{"compound": "polar o-HfO2 co-doped on the cation sublattice with Ba (6.25%) and Nb (12.5%)", "system": "fully relaxed, single Hf26Nb4Ba2O64 SQS", "method": "DFT-LDA", "mean static permittivity (at fixed strain)": 24.4, "static permittivity along the long axis a (at fixed strain)": 22.3, "static permittivity along b (at fixed strain)": 26.9, "static permittivity along the polar axis c (at fixed strain)": 23.9}
{"compound": "(2×1)-reconstructed Ge(100) surface with one Ge–OH and one Ge–H per dimer, all Ge–OH on the same side of the row", "system": "Si atom (in Cl5Si2; bonded to 3 Cl and Si) of the adsorbed product of the step O-H* + Si2Cl6 → O-Si(SiCl3)Cl2* + HCl (SiCl3 = trichlorosilyl), surface coverage 0.78 nm⁻²", "method": "r2SCAN ΔSCF on r2SCAN+rVV10 geometries", "remark": "its lab check passed, but had no case like this; the product may have lower forms", "core-level Si 2p3/2 binding energy (from the vacuum level of the adsorbate-free surface, calibrated to one measured line) [eV]": 107.88}
{"compound": "diamond cubic Si", "space_group": "Fd-3m", "system": "interstitial Cl, charge 0, spin 1/2, about C2 symmetry, nucleus: Si with 4 Si at 2.36 Å, 5.04 Å from the atom with the most spin, mean of 2 alike", "method": "HSE06 hybrid DFT", "remark": "the cell is far too small for this state; sensitive to the k-mesh; rough, as it's sensitive to the k-mesh; the isotropic part lacks core polarization", "principal ²⁹Si hyperfine value (smallest in size) [MHz]": -13.8, "principal ²⁹Si hyperfine value (middle in size) [MHz]": -13.9, "principal ²⁹Si hyperfine value (largest in size) [MHz]": -14.5}
{"compound": "gallium zinc oxide (amorphous, 5 Ga per 1 Zn)", "system": "O atom (of those within 4 Å) whose 1s level changes most at an O vacancy (charge +2)", "method": "r2SCAN ΔSCF", "remark": "not checked against measurements; a learned potential made the glass; without the cell's charged background, about 0.2 eV higher per unit of positive charge; some sites include a lasting rearrangement of the glass", "core-level O 1s binding-energy shift (relative to its element's mean in the defect-free film, mean over 35 sites) [eV]": 0.50, "core-level O 1s binding-energy shift (relative to its element's mean in the defect-free film, lowest of 35 sites) [eV]": -0.61, "core-level O 1s binding-energy shift (relative to its element's mean in the defect-free film, highest of 35 sites) [eV]": 1.64, "core-level O 1s binding-energy shift (relative to its element's mean in the defect-free film, mean over the 6 sites where it's bonded to 2 Ga and 1 Zn) [eV]": 0.06, "core-level O 1s binding-energy shift (relative to its element's mean in the defect-free film, mean over the 20 sites where it's bonded to 3 Ga) [eV]": 0.72, "core-level O 1s binding-energy shift (relative to its element's mean in the defect-free film, mean over the 5 sites where it's bonded to 3 Ga and 1 Zn) [eV]": 0.32}
{"compound": "freestanding (001)-oriented monoclinic HfO2 (P21/c) thin film with a thickness of 6 cation layers", "system": "2×1, no adsorbates, 1 La_Hf + 1 F_O / 53 Å², dopants in cation layer 2 counted from the surface", "method": "PBEsol on r2SCAN+rVV10 geometries", "remark": "the same calculation in r2SCAN+rVV10 missed its lab check; includes a lasting rearrangement of the host", "segregation energy from the film's middle (negative if favorable) [eV per La]": -0.538}
{"compound": "3C-silicon carbide", "system": "B_C–B_Si complex, 3C polytype, charge -1, spin 1/2, about C3v symmetry, nucleus: C with 4 Si at 1.88 to 1.90 Å, 6.09 Å from the atom with the most spin, mean of 3 alike", "method": "r2SCAN on HSE06 geometries", "net spin on the atom (in its Voronoi cell) [electrons]": 0.012}
{"compound": "Ga2O3 (gallia)", "space_group": "No. 12", "system": "cleavage along a (100) plane decorated with H interstitials, monoclinic β-gallia structure, b < c < a, β 104°, 11.29 H nm⁻² (2 H per primitive cell of the surface), neutral, cleavage plane in a 1.83 Å gap between layers, both cleaved faces ending in O", "method": "HSE06 on r2SCAN geometries", "remark": "not checked against measurements; the guests' form in the crystal is probably only metastable", "change in the relaxed work of separation per H atom (its segregation energy from the crystal to the new surface, negative if it embrittles) [eV]": -0.92, "relative change in the relaxed work of separation (from the pure crystal's) [%]": -151.5, "relaxed work of separation (both faces together) [J/m²]": -0.568}
{"compound": "bare Ir(111)", "system": "recoil ejection of Ir from the surface, kick along the outward normal to the Ir atom, which has 9 Ir-Ir bonds to the surface and is outermost, 0.76 nm² cell at 0 K, one trajectory after a recoil of 9.783 eV", "method": "r2SCAN molecular dynamics", "kinetic energy of the Ir along the normal (at 16.89 fs) [eV]": 8.84, "kinetic energy of the Ir along the normal (at 35.63 fs) [eV]": 7.40, "kinetic energy of the Ir along the normal (at 52.81 fs) [eV]": 5.99, "kinetic energy of the Ir along the normal (at 76.56 fs) [eV]": 4.06, "kinetic energy of the Ir along the normal (at 106.38 fs) [eV]": 2.39, "kinetic energy of the Ir along the normal (at 142.19 fs) [eV]": 1.38}
{"compound": "Ti2AlC", "space_group": "P63/mmc", "system": "F migration by the interstitial mechanism, in the fastest direction, within the (001) plane, under 1 bar each of HF and H2, as if the solution stayed dilute and no compound formed", "method": "PBEsol + harmonic transition-state theory on rescaled r2SCAN geometries and vibrations", "remark": "not checked against measurements; one saddle of the network is mostly a move of host atoms, with an assumed prefactor; beyond the dilute limit, so only a formal value", "log10 of the permeability in atoms/(m s) (100 °C)": 7.5}
{"compound": "hydroxylated (101) face of α-cristobalite SiO2 with 4.9 OH nm⁻² present as single silanols", "system": "band of the O-H stretch of hydrogen-bonded OH bonded to Si (the higher in wavenumber of 2 such; one mode per cell) at the reacting site after the step Ru(chd)(CO)3 → Ru(chd)(CO)2* + CO (chd = 1,3-cyclohexadiene), 1.6 nm² per periodic cell", "method": "DFT (PBEsol)", "remark": "the product may have lower forms", "mean length of the stretching bonds [Å]": 0.979}
{"compound": "orthorhombic Pmc2₁ MgZnO2 with In at 2.6×10²¹ cm⁻³ on 12.5% of Zn sites", "system": "chemically ordered alloy, periodic neutral impurities, r2SCAN lattice of the undoped host, spin-orbit coupling neglected", "method": "TASK on r2SCAN geometries", "remark": "not checked against measurements; the Fermi level is uncertain", "Fermi level above the conduction band edge [eV]": 1.246}
{"compound": "Re", "space_group": "P63/mmc", "system": "in shear on (10-10) along [-12-10], other stresses relaxed", "method": "RPBE", "remark": "in r2SCAN the structure is unstable, or nearly so, even before it's strained", "true shear stress (at 1.4% shear strain) [GPa]": 2.30, "true shear stress (at 3.5% shear strain) [GPa]": 5.68, "true shear stress (at 7% shear strain) [GPa]": 10.2, "true shear stress (at 10.5% shear strain) [GPa]": 12.4, "true shear stress (at 14% shear strain) [GPa]": 14.2, "true shear stress (at 17.5% shear strain) [GPa]": 14.6}
{"compound": "cubic indium sesquioxide", "system": "Zr_In–F_i complex, charge +1, spin 1/2, on the In site with 6 O at a mean 2.19 Å, about C1 symmetry, nucleus: O with 2 In at 2.13 to 2.33 Å, 1 Zr at 2.14 Å and 1 F at 2.23 Å, with the most spin", "method": "r2SCAN on HSE06 geometries", "remark": "a lower, rearranged state exists; in a test radical the isotropic part was over 25% off the all-electron value", "isotropic ¹⁷O hyperfine coupling a [MHz]": -97.5, "axial ¹⁷O hyperfine coupling b (A∥ = a + 2b) [MHz]": -117}
{"compound": "amorphous In-Ga-Zn oxide (In:Ga:Zn = 5:1:6)", "system": "O atom (bonded to 2 In and 1 Zn at 1.94 to 2.13 Å), defect-free, quenched sample 7", "method": "LAK on r2SCAN geometries", "remark": "such values missed their lab check; a learned potential made the glass", "quadrupole coupling C_Q of ¹⁷O [MHz]": 4.14}
{"compound": "Ge-Ge scission by HF2⁻(aq) (Ge model cluster: GeH2(GeH3)-GeH3)", "system": "+1 explicit H2O, [etchant] = 1 M, direct attack, no adduct formed", "method": "PBE0-D3(BJ)/SMD//B3LYP-D4", "remark": "this method missed its lab check; a lower path may exist; with so few waters the barrier may be far off; ωB97M-V's barriers for Ge and SiGe are far above those from measured etch rates", "Gibbs energy barrier at 25 °C (largest rise from the reactants or any minimum reached first) [kJ/mol]": 151.4, "log10 of the Eyring rate per bond in s⁻¹ (25 °C, 1 mol/L of etchant)": -13.7}
{"compound": "interstitial carbon near the 4H-SiC(0001)/Al2O3 interface", "system": "interface 2, 4H-SiC(000-1) (C face) against a-Al2O3, site 0.5 Å into the Al2O3, nearest neighbours 1 C + 3 Si for charge +2 and 2 Al + 1 C + 1 Si for charge -4", "method": "TASK", "remark": "one site in one model; includes a wider rearrangement of the stack; its depth differs with its charge; the same calculation in HSE06 missed its lab check", "effective correlation energy U (charge +1) [eV]": -0.69}